| Compound | Space group | System | Theory | Surface energy γ [J/m²] |
|---|---|---|---|---|
| (001) Nb$_2$Sn surface | I4/mmm | 18.1 Å thick film | r²SCAN+SOC | 3.25 |